Within HSE06 on r2SCAN geometries, an O atom (bonded to 1 In, 2 Ga and 1 Zn; 2.85 Å from the defect) at interstitial H (charge -1; as H on metal; nearest metals Zn at 1.6 Å, Zn at 1.7 Å, Ga at 2.5 Å, Ga at 2.8 Å and In at 3.5 Å) in amorphous InGaZnO4 (remark: such values missed their lab check; a learned potential made the glass; usually not the lowest form at this charge; includes a lasting rearrangement of the glass) is found to have a ¹⁷O quadrupole coupling constant (C_Q) of -3.13 MHz. An O atom (bonded to 3 In and 1 Zn; 3.24 Å from the defect) at interstitial H (charge -1; as H on metal; nearest metals In at 1.8 Å, In at 2.1 Å, Ga at 2.9 Å, In at 3.6 Å and In at 3.7 Å) in amorphous In-Ga-Zn oxide (In:Ga:Zn = 10:1:1) was studied in LAK on r2SCAN geometries (remark: such values missed their lab check; a learned potential made the glass; usually not the lowest form at this charge), where its ¹⁷O quadrupole coupling constant (C_Q) equals 2.78 MHz. Within r2SCAN with semicore states, an O atom (bonded to 1 In, 1 Ga and 1 Zn at 1.85 to 2.09 Å) in amorphous In-Ga-Zn-O (In:Ga:Zn = 1:3:2) (pristine, quenched model 2) (remark: such values missed their lab check; a learned potential made the glass) is found to have a ¹⁷O quadrupole coupling constant (C_Q) of 4.43 MHz. Within HSE06 on r2SCAN geometries, an O atom (bonded to 1 In, 1 Ga and 1 Zn at 1.83 to 2.14 Å) in amorphous In-Ga-Zn oxide (In:Ga:Zn = 1:1:2) (defect-free, quenched sample 5) (remark: such values missed their lab check; a learned potential made the glass) is found to have a ¹⁷O quadrupole coupling constant (C_Q) of 5.68 MHz. An O atom (bonded to 3 Ga at 1.87 to 1.94 Å) in amorphous Ga-Zn-O with Ga:Zn = 1:2 (pristine, quenched model 1) was studied in r²SCAN (remark: such values missed their lab check; a learned potential made the glass), where its ¹⁷O quadrupole coupling constant (C_Q) equals 4.32 MHz and its EFG tensor asymmetry equals 0.33. Within LAK on r2SCAN geometries, an O atom (bonded to 2 In and 1 Ga; 2.99 Å from the defect) at interstitial H (charge -1; as H on metal; nearest metals Ga at 1.8 Å, Zn at 1.9 Å, In at 2.0 Å, Ga at 3.3 Å and Zn at 3.7 Å) in amorphous In-Ga-Zn oxide (In:Ga:Zn = 2:2:1) (remark: such values missed their lab check; a learned potential made the glass; usually not the lowest form at this charge) is found to have a ¹⁷O quadrupole coupling constant (C_Q) of 4.50 MHz. An O atom (bonded to 3 Ga; 3.90 Å from the defect) at interstitial H (charge -1; as a hydroxyl; nearest metals Ga at 2.5 Å, Ga at 2.6 Å, Ga at 2.6 Å, Ga at 2.7 Å and Ga at 3.0 Å) in amorphous Ga2O3 was studied in r²SCAN (remark: such values missed their lab check; a learned potential made the glass; metals trap two of the electrons, and in HSE06 such forms are almost never as stable as charge +1), where its ¹⁷O quadrupole coupling constant (C_Q) equals 3.79 MHz and its EFG tensor asymmetry equals 0.15. Within HSE06 on r2SCAN geometries, an O atom (bonded to 1 Ga and 2 Zn; 2.88 Å from the defect) at an O vacancy holding one H (charge +1; as H on metal; the missing O was bonded to 2 Ga and 2 Zn; nearest metals Zn at 1.8 Å, Zn at 2.0 Å, Ga at 2.5 Å, Zn at 3.0 Å and Ga at 3.0 Å) in amorphous Ga-Zn-O with Ga:Zn = 1:1 (remark: such values missed their lab check; a learned potential made the glass) is found to have a ¹⁷O quadrupole coupling constant (C_Q) of 5.29 MHz. An O atom (neighbours Zn at 1.95 Å (which has 4 O), Zn at 1.99 Å (4 O), Zn at 2.11 Å (5 O), In at 2.16 Å (6 O); 3.24 Å from the defect) at an O vacancy holding one H (charge +1; as H on metal; the missing O was bonded to 2 In and 2 Zn; nearest metals Zn at 2.2 Å, In at 2.2 Å, Zn at 2.6 Å, Zn at 2.6 Å and In at 2.7 Å) in amorphous In-Ga-Zn-O (In:Ga:Zn = 5:1:6) was studied in r²SCAN (remark: such values missed their lab check; a learned potential made the glass), where its ¹⁷O quadrupole coupling constant (C_Q) equals 3.41 MHz and its EFG tensor asymmetry equals 0.58. Within r²SCAN, an O atom (bonded to 2 Ga and 1 Zn; 2.82 Å from the defect) at interstitial H (charge +1; as a hydroxyl; nearest metals Ga at 2.3 Å, Zn at 2.5 Å, Ga at 2.5 Å, Ga at 2.5 Å and Zn at 2.8 Å) in amorphous In-Ga-Zn oxide (In:Ga:Zn = 1:4:1) (remark: such values missed their lab check; a learned potential made the glass) is found to have a ¹⁷O quadrupole coupling constant (C_Q) of 4.47 MHz and an EFG tensor asymmetry of 0.76. An O atom (bonded to 2 In and 2 Zn; 2.66 Å from the defect) at interstitial H (charge +1; as a hydroxyl; nearest metals Zn at 2.4 Å, In at 2.5 Å, In at 2.6 Å, In at 2.7 Å and In at 2.7 Å) in amorphous In-Ga-Zn-O (In:Ga:Zn = 4:1:1) was studied in r²SCAN (remark: such values missed their lab check; a learned potential made the glass), where its ¹⁷O quadrupole coupling constant (C_Q) equals 2.45 MHz and its EFG tensor asymmetry equals 0.41. An O atom (bonded to 2 In and 1 Ga at 1.84 to 2.17 Å) in amorphous In-Ga-Zn oxide (In:Ga:Zn = 3:1:1) (defect-free, quenched sample 4) was studied in r²SCAN (remark: such values missed their lab check; a learned potential made the glass; the sign means little, as η is near 1), where its ¹⁷O quadrupole coupling constant (C_Q) equals -2.64 MHz and its EFG tensor asymmetry equals 0.97. An O atom (bonded to 1 Ga and 2 Zn; 2.59 Å from the defect) at interstitial H (charge -1; as H on metal; nearest metals Zn at 1.7 Å, In at 1.8 Å, Zn at 2.6 Å, Zn at 3.1 Å and Ga at 3.2 Å) in amorphous In-Ga-Zn oxide (In:Ga:Zn = 5:1:3) was studied in r²SCAN (remark: such values missed their lab check; a learned potential made the glass; usually not the lowest form at this charge), where its ¹⁷O quadrupole coupling constant (C_Q) equals 3.68 MHz and its EFG tensor asymmetry equals 0.42. Within LAK on r2SCAN geometries, an O atom (bonded to 1 In and 3 Zn at 2.01 to 2.10 Å) in amorphous In-Zn-O with In:Zn = 1:5 (pristine, quenched model 2) (remark: such values missed their lab check; a learned potential made the glass) is found to have a ¹⁷O quadrupole coupling constant (C_Q) of 2.94 MHz. Within HSE06 on r2SCAN geometries, an O atom (bonded to 1 In, 1 Ga and 1 Zn at 1.83 to 2.04 Å) in amorphous In-Ga-Zn oxide (In:Ga:Zn = 3:1:2) (defect-free, quenched sample 5) (remark: such values missed their lab check; a learned potential made the glass) is found to have a ¹⁷O quadrupole coupling constant (C_Q) of 4.17 MHz. An O atom (bonded to 4 In; 3.15 Å from the defect) at interstitial H (charge +1; as a hydroxyl; nearest metals Zn at 2.4 Å, Zn at 2.6 Å, Zn at 2.6 Å, In at 2.7 Å and In at 2.8 Å) in amorphous In-Zn-O with In:Zn = 1:2 was studied in HSE06 on r2SCAN geometries (remark: such values missed their lab check; a learned potential made the glass), where its ¹⁷O quadrupole coupling constant (C_Q) equals 5.03 MHz. Within r2SCAN with semicore states, an O atom (bonded to 3 In and 1 Ga at 1.97 to 2.41 Å) in amorphous In-Ga-O with In:Ga = 1:2 (pristine, quenched model 1) (remark: such values missed their lab check; a learned potential made the glass) is found to have a ¹⁷O quadrupole coupling constant (C_Q) of 1.30 MHz. An O atom (bonded to 3 Ga; 3.76 Å from the defect) at interstitial H (charge -1; as a hydroxyl; nearest metals Ga at 2.4 Å, Ga at 2.4 Å, In at 2.5 Å, In at 2.6 Å and Ga at 3.0 Å) in amorphous In-Ga-O with In:Ga = 1:5 was studied in LAK on r2SCAN geometries (remark: such values missed their lab check; a learned potential made the glass; metals trap two of the electrons, and in HSE06 such forms are almost never as stable as charge +1), where its ¹⁷O quadrupole coupling constant (C_Q) equals 2.46 MHz. Within LAK on r2SCAN geometries, an O atom (bonded to 2 In and 2 Zn; 2.92 Å from the defect) at interstitial H (charge +1; as a hydroxyl; nearest metals Zn at 2.3 Å, Zn at 2.4 Å, Zn at 2.8 Å, In at 2.9 Å and Zn at 2.9 Å) in amorphous In-Ga-Zn oxide (In:Ga:Zn = 4:2:3) (remark: such values missed their lab check; a learned potential made the glass; the sign means little, as η is near 1) is found to have a ¹⁷O quadrupole coupling constant (C_Q) of -1.17 MHz. Within r²SCAN, an O atom (bonded to 3 In and 1 Zn at 1.93 to 2.19 Å) in amorphous In-Zn-O with In:Zn = 1:1 (pristine, quenched model 4) (remark: such values missed their lab check; a learned potential made the glass) is found to have a ¹⁷O quadrupole coupling constant (C_Q) of -2.41 MHz and an EFG tensor asymmetry of 0.71. Within HSE06 on r2SCAN geometries, an O atom (bonded to 3 In and 1 Zn; to 2 In and 2 Zn without the defect; 2.84 Å from the defect) at interstitial H (charge -1; as H on metal; nearest metals Zn at 1.7 Å, In at 1.8 Å, In at 2.4 Å, In at 3.1 Å and Zn at 3.6 Å) in amorphous In-Ga-Zn oxide (In:Ga:Zn = 2:1:2) (remark: such values missed their lab check; a learned potential made the glass; usually not the lowest form at this charge) is found to have a ¹⁷O quadrupole coupling constant (C_Q) of 3.16 MHz. Within LAK on r2SCAN geometries, an O atom (bonded to 3 In and 1 Zn at 2.05 to 2.16 Å) in amorphous In-Ga-Zn-O (In:Ga:Zn = 1:1:4) (pristine, quenched model 4) (remark: such values missed their lab check; a learned potential made the glass) is found to have a ¹⁷O quadrupole coupling constant (C_Q) of 2.24 MHz. Within r²SCAN, an O atom (bonded to 2 In and 2 Zn; 3.36 Å from the defect) at an O vacancy (charge 0; the missing O was bonded to 4 Zn; nearest metals Zn at 1.5 Å, Zn at 1.9 Å, Zn at 2.2 Å, Zn at 2.3 Å and Zn at 3.3 Å) in amorphous In-Zn-O with In:Zn = 1:3 (remark: such values missed their lab check; a learned potential made the glass; includes a lasting rearrangement of the glass) is found to have a ¹⁷O quadrupole coupling constant (C_Q) of 2.44 MHz and an EFG tensor asymmetry of 0.65. Within HSE06 on r2SCAN geometries, an O atom (bonded to 1 Ga and 2 Zn at 1.89 to 2.02 Å) in amorphous In-Ga-Zn-O (In:Ga:Zn = 2:1:3) (pristine, quenched model 1) (remark: such values missed their lab check; a learned potential made the glass; the sign means little, as η is near 1) is found to have a ¹⁷O quadrupole coupling constant (C_Q) of -2.04 MHz.